Simulation summary

Q: What does DFT-r2SCAN give for MoIrSiGe in Pmm2 (at 6 GPa)?
A: The longest distance from Si to its first shell of neighbours is 3.057 Å and the change in volume is -2.381 %.

Q: What does DFT-PBE give for MnP-type NiSi in Pnma?
A: The longest distance from Si to its first shell of neighbours is 2.677 Å.

Q: What does DFT (LDA) give for CoNi3GeSi3 in Pm (+2.4% biaxial strain in the (001) plane)?
A: The longest distance from Si to its first shell of neighbours is 2.788 Å and the strain normal to the (001) plane is -2.362 %.

Task: estimate the DFT-PBE result for GeSi2C2Sn in Cm (-0.75% biaxial strain in the (100) plane).
Answer: longest distance from Si to its first shell of neighbours 2.009 Å and strain normal to the (100) plane 0.345 %

Q: What does DFT-PBE give for HfTi2SiO8 in C2/m (-1% biaxial strain in the (001) plane)?
A: The longest distance from Si to its first shell of neighbours is 1.923 Å and the strain normal to the (001) plane is 1.085 %.

Task: estimate the DFT-PBE result for Pd3Ni5Si8 in Pm (+3% biaxial strain in the (010) plane).
Answer: longest distance from Si to its first shell of neighbours 2.692 Å and strain normal to the (010) plane -4.983 %

Task: estimate the DFT-PBEsol result for orthorhombic tridymite (SiO2) in C2221 (+4.5% uniaxial strain along [010]).
Answer: longest distance from Si to its first shell of neighbours 1.621 Å and mean transverse strain -0.863 %

Task: estimate the DFT-r2SCAN result for SiGe5N8 in Pm (-3% biaxial strain in the (001) plane).
Answer: longest distance from Si to its first shell of neighbours 1.744 Å and strain normal to the (001) plane 2.343 %

Task: estimate the DFT (LDA) result for TaVSi4 in P2 (+2% biaxial strain in the (100) plane).
Answer: longest distance from Si to its first shell of neighbours 3.279 Å and strain normal to the (100) plane -0.766 %

Q: What does DFT-PBE give for Pd2GeSi in Pmn21 (+3% uniaxial strain along [010])?
A: The longest distance from Si to its first shell of neighbours is 2.941 Å and the mean transverse strain is -1.120 %.

Q: What does DFT-PBEsol give for Co3GeSi2 in Cmmm (+1% biaxial strain in the (010) plane)?
A: The longest distance from Si to its first shell of neighbours is 2.833 Å and the strain normal to the (010) plane is -1.240 %.

Q: What does DFT-PBE give for TiSi in Cmmm?
A: The longest distance from Si to its first shell of neighbours is 2.829 Å.

Task: estimate the DFT-PBEsol result for TiPtPd2Si4 in Pm (-1% uniaxial strain along [010]).
Answer: longest distance from Si to its first shell of neighbours 2.704 Å and mean transverse strain 0.379 %

Q: What does DFT (LDA) give for SnSi3O8 in C2 (+1% uniaxial strain along [001])?
A: The longest distance from Si to its first shell of neighbours is 1.630 Å and the mean transverse strain is 0.015 %.

Q: What does DFT-r2SCAN give for TiGeSiO6 in P2 (-2% biaxial strain in the (001) plane)?
A: The longest distance from Si to its first shell of neighbours is 1.616 Å and the strain normal to the (001) plane is 2.319 %.

Q: What does DFT-PBEsol give for IrCoNi2Si4 in Pm (-2.4% biaxial strain in the (001) plane)?
A: The longest distance from Si to its first shell of neighbours is 2.641 Å and the strain normal to the (001) plane is 2.482 %.

Q: What does DFT-PBE give for Ge3Si7 in Cm (-1.2% uniaxial strain along [100])?
A: The longest distance from Si to its first shell of neighbours is 2.422 Å and the mean transverse strain is 0.229 %.